Computed values

When Zr2Cu5Zn5 (Pmmm) is calculated with r2SCAN meta-GGA, the average QTAIM atomic volume of Zr is 15.8 Å³, the average QTAIM atomic volume of Cu is 13.9 Å³ and the average QTAIM atomic volume of Zn is 14.2 Å³. We ran r2SCAN meta-GGA on monoclinic Na₄PbPd₃O₈ (No. 12) and found that its average QTAIM atomic volume of Na is 8.2 Å³, its average QTAIM atomic volume of Pb is 13.8 Å³, its average QTAIM atomic volume of Pd is 15.6 Å³ and its average QTAIM atomic volume of O is 13.5 Å³. When tetragonal ZrRh₄Sn₆ (No. 121) is calculated with r2SCAN meta-GGA, the average QTAIM atomic volume of Zr is 17.3 Å³, the average QTAIM atomic volume of Rh is 20.1 Å³ and the average QTAIM atomic volume of Sn is 21.7 Å³. When tetragonal RaMg₂H₆ (No. 123) is calculated with r2SCAN meta-GGA, the average QTAIM atomic volume of Ra is 26.9 Å³, the average QTAIM atomic volume of Mg is 6.5 Å³ and the average QTAIM atomic volume of H is 14.3 Å³.